amorphous-phase Na₂Si₂O₅, one Ar atom, at one cell's bottleneck, in a ring of 3 Na, 3 Si and 6 O atoms, centred 1.04 Å from the nearest atom of the undisturbed glass, closest contact Ar to Na 2.58 Å, at the transition state by r2SCAN+rVV10 (remark: a learned potential made the glass; bonds of the glass change) => highest harmonic frequency of the guest (host atoms fixed) 220 cm^-1, ω_harm of the guest (2nd highest mode, fixed host) 180 cm^-1
Ru(0001)/amorphous SiO₂/Ru(0001) with an excess of 1.1 O atoms nm⁻², O atom (bonded to 1 Si at 1.61 Å and 1 Ru at 2.04 Å with an angle of 146°; 2.1 Å from the defect's centre; 2.0 Å into the amorphous SiO2 from the electrode's outer plane) at an O vacancy (3.8 Å into the amorphous SiO2 from the electrode's outer plane) in a stack by r2SCAN ΔSCF (remark: atoms' shifts narrowly missed their lab check; one small model of the interface; the shift's zero is unsure by a few tenths of an eV) => O 1s core-level shift relative to the mean binding energy 3 to 5.5 Å from the metal in defect-free amorphous SiO₂ -2.47 eV
interstitial C near the interface of Si4O5N2 on Si(001), 0.7 Å into the Si from interface 2, bonded to 1 H + 3 Si at charge +2, bonded to 3 Si at charge -2 by HSE06 (remark: one site in one model; one charge is only metastable; includes a wider rearrangement of the stack; its rebonding leaves an atom further out short of a bond; not converged with the cell's size; this method missed its lab check) => energy of the -1/-2 charge transition level above the valence-band maximum of silicon 1.48 eV, Ec − E(-1/-2), Si -0.36 eV, (-1/-2) charge transition level above the VBM of amorphous Si₄O₅N₂ 3.69 eV, energy from the -1/-2 transition level up to the amorphous Si₄O₅N₂ CBM 2.31 eV
non-crystalline In–Ga–Zn oxide with [In]:[Ga]:[Zn] = 5:1:6, Zn atom (neighbours O at 1.92, 2.00 and 2.01 Å; H at 1.56 Å; nearest metal In at 2.89 Å; 1.56 Å from the defect) at interstitial H (charge -1; as H on metal; nearest metals Zn at 1.6 Å, In at 2.0 Å, Zn at 2.4 Å, Zn at 2.6 Å and Zn at 3.2 Å) by r2SCAN ΔSCF (remark: not checked against measurements; a learned potential made the glass; usually not the lowest form at this charge; includes a lasting rearrangement of the glass; without the cell's charged background, about 0.2 eV higher per unit of positive charge) => core-electron binding energy shift ΔCEBE of Zn 2p from the Zn mean in the defect-free film 0.33 eV
reactant complex of the gas-phase reaction Ru(acac)2(CO)2 + C6H5OH → Ru(OC6H5)(acac)(CO)2 + Hacac, singlet; second reactant: a molecular model of a phenolic hydroxyl; surface modeled: an oxidised carbon mask, or a resist; Hacac: acetylacetone (enol), acac: acetylacetonate by ωB97X-D3(BJ) => ΔS(298 K, 1 bar) relative to separated reactants -176.9 J/(mol K), net Hirshfeld charge on the first reactant moiety 0.10 e
reaction Ni(EtCp)2* + H* → Ni(EtCp)* + EtCpH* on Ni(111), EtCpH: 1-ethylcyclopentadiene by optB88-vdW//rev-vdW-DF2 (remark: the same calculation in rev-vdW-DF2 missed its lab check; the path may rise further; only an estimate, as no saddle converged) => Ea relative to separately adsorbed reactants 0.39 eV
an O dangling bond (backed by two Al) with added H near the interface of amorphous Al2O3 on monolayer MoS2, 1.3 Å into the amorphous Al2O3 from interface 1 by r2SCAN+rVV10 (remark: one site in one model; this method missed its lab check) => r(O-H) at charge 0 0.970 angstrom, harmonic O-H stretch wavenumber, charge state 0 3600 cm^-1, anharmonically corrected O-H stretching frequency, q = 0 3363 cm^-1, harmonic O-D stretching-mode wavenumber in the 0 charge state 2621 cm^-1, anharmonic O-D LVM wavenumber, q = 0 2495 cm^-1
non-crystalline In–Ga–Zn oxide with [In]:[Ga]:[Zn] = 2:1:2, In atom (bonded to 5 O; 2.92 Å from the defect) at interstitial H (charge -1; as a hydroxyl; nearest metals Zn at 2.4 Å, Zn at 2.5 Å, In at 2.7 Å, In at 2.9 Å and In at 3.0 Å) by LAK on r2SCAN geometries (remark: such values missed their lab check, which had only other elements; a learned potential made the glass; it may ionize in a larger cell; metals trap two of the electrons, and in HSE06 such forms are almost never as stable as charge +1; includes a lasting rearrangement of the glass) => ¹¹⁵In C_Q 281 MHz
gas-phase reaction Hf(OMe)4 → Hf(OMe)3 + OMe by a collision-limit estimate on r2SCAN-D4//PBE0-D3(BJ) (remark: not checked against measurements) => common logarithm of an upper bound on the high-pressure-limit rate constant in s⁻¹ at 200 °C -30.7, common logarithm of an upper bound on the high-pressure-limit rate constant in s⁻¹ at 300 °C -21.7, common logarithm of an upper bound on the high-pressure-limit rate constant in s⁻¹ at 400 °C -15.5
O-site F dopant in amorphous InGaZnO (In/Ga/Zn = 1/3/2), at an O site originally bonded to Ga at 1.85 Å, Ga at 1.87 Å, Ga at 1.89 Å by DD-PBE0 (remark: a learned potential made the glass; not checked against measurements; one site in one model) => Fermi level, counted upwards from the conduction band minimum, at which the ion takes two electrons and parts into a neutral O vacancy and a distant ion (charge +1) -0.30 eV
tetragonal InAlP₂ (P-4m2, tetragonal), interstitial iron atom by r²SCAN (remark: a lower state may be missing) => on-site magnetic moment of Fe in the +1 charge state, integrated over the PAW sphere 2.67 μB, on-site magnetic moment of Fe in the 0 charge state, integrated over the PAW sphere 2.07 μB
N_O + H near the interface of amorphous HfO₂ on amorphous InGaZn₄O₇, 2.7 Å into the amorphous InGaZn4O7 from interface 1 by TASK (remark: one site in one model; one charge is only metastable; the glass itself may hold the carrier; the passivant doesn't stay bonded at the defect; includes a wider rearrangement of the stack; an unsure charge correction; its depth differs with its charge; the same calculation in HSE06 missed its lab check) => (+6/+5) charge transition level above the VBM of amorphous InGaZn₄O₇ -0.16 eV, (+4/+3) charge transition level above the VBM of amorphous InGaZn₄O₇ 2.75 eV
P diffusion in bulk Ru by PBEsol (remark: the same calculation in r2SCAN missed its lab check) => activation energy for migration of the P–vacancy pair on Ru sites 1.42 eV, migration barrier of the P interstitial or interstitialcy 1.12 eV
amorphous ternary oxide containing indium and gallium in a mole ratio of 1 to 1, In atom (bonded to 5 O and 1 H; to 5 O without the defect; 1.94 Å from the defect) at an O vacancy holding two H (charge 0; as two H on metals; the missing O was bonded to 2 In and 2 Ga; nearest metals Ga at 2.2 Å, Ga at 2.2 Å, In at 2.3 Å, In at 2.8 Å and In at 3.4 Å) by r²SCAN (remark: such values missed their lab check, which had only other elements; a learned potential made the glass; the sign means little, as η is near 1) => ¹¹⁵In C_Q 123 MHz, EFG asymmetry parameter η 0.99
gaseous WCl2(NH2), name: amidodichlorotungsten by G0W0@ωB97X-D3(BJ)//ωB97X-D3(BJ) (remark: not checked against measurements) => negative of the energy of occupied level 7 relative to vacuum, counted from the highest, degenerate levels grouped 12.1 eV, negative of the energy of occupied level 8 relative to vacuum, counted from the highest, degenerate levels grouped 12.6 eV, negative of the energy of occupied level 9 relative to vacuum, counted from the highest, degenerate levels grouped 13.0 eV, negative of the energy of occupied level 10 relative to vacuum, counted from the highest, degenerate levels grouped 13.3 eV, negative of the energy of occupied level 11 relative to vacuum, counted from the highest, degenerate levels grouped 13.7 eV, negative of the energy of occupied level 12 relative to vacuum, counted from the highest, degenerate levels grouped 15.0 eV
amorphous ternary oxide containing gallium and zinc in a mole ratio of 1 to 1, Ga atom (neighbours O at 1.86, 1.89, 1.91, 1.91 and 2.28 Å; nearest metal Zn at 2.99 Å; 2.0 Å from the defect) at an O vacancy (charge +2; the missing O was bonded to 2 Ga and 1 Zn; nearest metals Zn at 1.8 Å, Ga at 2.0 Å, Ga at 2.4 Å, Ga at 3.0 Å and Zn at 3.2 Å) by r²SCAN (remark: such values missed their lab check; a learned potential made the glass) => ⁷¹Ga quadrupolar coupling constant C_Q -20.8 MHz, EFG asymmetry parameter η 0.32